Calculated properties

* Rh$_5$Sr$_2$Ge$_4$ (Fmmm), $\mathrm{Al_{Ge}}$ defect, 1/12 substitution: PBEsol density of electronic states g(E) within roughly 0.4 eV on either side of the Fermi level 0.375 states/eV per atom